## Cu (single atom) / free-standing 1L h-BN with one V_B
r2SCAN+rVV10 results
remark: this method missed its lab check
maximum binding energy over all sites, relative to the free atom (positive = bound): 6.58 eV
energy of the transition state for crossing the sheet, with the free atom as zero: -5.93 eV
E_f at the lowest-energy site (μ_Cu = bulk Cu): -2.45 eV
energy at the through-sheet saddle point with respect to bulk copper: -1.79 eV
energy relative to an adatom on the pristine sheet at its deepest site: -6.00 eV
energy of the penetration transition state referenced to the adatom on the pristine sheet: -5.35 eV

## one Mn atom on free-standing graphene with a divacancy
rev-vdW-DF2 on r2SCAN+rVV10 geometries results
remark: the same calculation in r2SCAN+rVV10 missed its lab check
maximum binding energy over all sites, relative to the free atom (positive = bound): 4.89 eV
energy of the transition state for crossing the sheet, with the free atom as zero: -4.65 eV
energy relative to an adatom on the pristine sheet at its deepest site: -4.69 eV
energy of the penetration transition state referenced to the adatom on the pristine sheet: -4.45 eV

## copper in No. 225, pair of substitutional Al and P atoms on the Cu sublattice, 108-atom host supercell
RPBE on rescaled r2SCAN geometries results
remark: the same calculation in r2SCAN missed its lab check on indium's pairs in Cu and Ag; may not be converged with the k-mesh
binding energy of the lowest-energy configuration found (positive = attractive): 0.013 eV

## Fe adatom on free-standing 1L 1H-WS₂ with a WS6 nanopore (one W and all six S bonded to it absent)
RPBE on r2SCAN+rVV10 geometries results
remark: the same calculation in r2SCAN+rVV10 missed its lab check; the empty opening is metastable
maximum binding energy over all sites, relative to the free atom (positive = bound): 5.74 eV
energy relative to an adatom on the pristine sheet at its deepest site: -4.52 eV

## one Nb atom on free-standing graphene with a single C vacancy whose 3 rim atoms are replaced by N
RPBE on r2SCAN+rVV10 geometries results
remark: the same calculation in r2SCAN+rVV10 missed its lab check
maximum binding energy over all sites, relative to the free atom (positive = bound): 5.58 eV
energy relative to an adatom on the pristine sheet at its deepest site: -4.85 eV

## single Li atom on freestanding 1T-TiS₂ monolayer with two S vacancies at nearest sites on opposite faces
r2SCAN+rVV10 results
remark: this method missed its lab check; the empty opening is metastable
maximum binding energy over all sites, relative to the free atom (positive = bound): 3.29 eV
energy of the transition state for crossing the sheet, with the free atom as zero: -1.69 eV
E_f at the lowest-energy site (μ_Li = bulk Li): -1.68 eV
energy at the through-sheet saddle point with respect to bulk lithium: -0.07 eV
energy relative to an adatom on the pristine sheet at its deepest site: 0.21 eV
energy of the penetration transition state referenced to the adatom on the pristine sheet: 1.81 eV

## one Cd atom on free-standing monolayer 1H-WSe2 with one W vacancy
r2SCAN+rVV10 results
remark: this method missed its lab check
maximum binding energy over all sites, relative to the free atom (positive = bound): 2.39 eV
E_f at the lowest-energy site (μ_Cd = bulk Cd): -1.06 eV
energy relative to an adatom on the pristine sheet at its deepest site: -2.17 eV

## aluminum in No. 225, pair of boron and oxygen interstitials, 108-atom host supercell, solutes separated by 5.19 Å, no host atom adjacent to both, 6 aluminum atoms around B and 4 around O
RPBE on rescaled r2SCAN geometries results
remark: not checked against measurements; takes r2SCAN's k-mesh correction, which is too large for this functional
Eb (positive if bound): 0.025 eV

## Mo in Im-3m, Ti-O pair (Ti on Mo's site and interstitial O), 108-site supercell, 1.94 Å apart, sharing 2 host neighbours, O beside 3 Mo
RPBE on rescaled r2SCAN geometries results
remark: not checked against measurements
Eb (positive if bound): 0.611 eV

## one Sr atom on substrate-free monolayer 1H-WS₂ with one vacant W site
HSE06+rVV10 on r2SCAN+rVV10 geometries results
remark: the same calculation in r2SCAN+rVV10 missed its lab check
maximum binding energy over all sites, relative to the free atom (positive = bound): 5.05 eV
energy of the transition state for crossing the sheet, with the free atom as zero: -3.95 eV
energy relative to an adatom on the pristine sheet at its deepest site: -4.01 eV
energy of the penetration transition state referenced to the adatom on the pristine sheet: -2.91 eV

## one V atom on free-standing monolayer h-BN with an isolated B vacancy, rim-substituted by 3 O atoms
RPBE on r2SCAN+rVV10 geometries results
remark: the same calculation in r2SCAN+rVV10 missed its lab check
maximum binding energy over all sites, relative to the free atom (positive = bound): 0.16 eV
energy of the transition state for crossing the sheet, with the free atom as zero: 1.44 eV
energy relative to an adatom on the pristine sheet at its deepest site: 0.12 eV
energy of the penetration transition state referenced to the adatom on the pristine sheet: 1.72 eV

## one Ru atom on free-standing monolayer h-BN with a single B vacancy whose 3 rim atoms are replaced by O
r2SCAN+rVV10 results
remark: this method missed its lab check
maximum binding energy over all sites, relative to the free atom (positive = bound): 0.70 eV
energy of the transition state for crossing the sheet, with the free atom as zero: 1.63 eV
E_f at the lowest-energy site (μ_Ru = bulk Ru): 5.97 eV
energy at the through-sheet saddle point with respect to bulk ruthenium: 8.31 eV
energy relative to an adatom on the pristine sheet at its deepest site: 0.18 eV
energy of the penetration transition state referenced to the adatom on the pristine sheet: 2.52 eV

## one Ag atom on free-standing pristine hexagonal bilayer SiO2
rev-vdW-DF2 on r2SCAN+rVV10 geometries results
remark: the same calculation in r2SCAN+rVV10 missed its lab check
maximum binding energy over all sites, relative to the free atom (positive = bound): 0.07 eV
energy of the transition state for crossing the sheet, with the free atom as zero: 0.56 eV

## one Fe atom on free-standing monolayer h-BN with a six-atom hole (one ring)
RPBE on r2SCAN+rVV10 geometries results
remark: the same calculation in r2SCAN+rVV10 missed its lab check
maximum binding energy over all sites, relative to the free atom (positive = bound): 4.59 eV
energy relative to an adatom on the pristine sheet at its deepest site: -4.74 eV

## one Bi atom on a free-standing graphene membrane with an O-substituted one-ring nanopore (6 C atoms missing, 6 rim atoms replaced by O)
r2SCAN+rVV10 results
remark: this method missed its lab check
maximum binding energy over all sites, relative to the free atom (positive = bound): 0.22 eV
E_f at the lowest-energy site (μ_Bi = bulk Bi): 2.33 eV
energy relative to an adatom on the pristine sheet at its deepest site: -0.04 eV

## Cu adatom on monolayer 1H-MoS₂ (free-standing, one S vacancy in the upper face) under 2% biaxial tension
r2SCAN+rVV10 results
remark: this method missed its lab check
maximum binding energy over all sites, relative to the free atom (positive = bound): 3.48 eV
energy of the transition state for crossing the sheet, with the free atom as zero: 0.29 eV
E_f at the lowest-energy site (μ_Cu = bulk Cu): 0.66 eV
energy at the through-sheet saddle point with respect to bulk copper: 4.43 eV
energy relative to an adatom on the pristine sheet at its deepest site: -1.53 eV
energy of the penetration transition state referenced to the adatom on the pristine sheet: 2.24 eV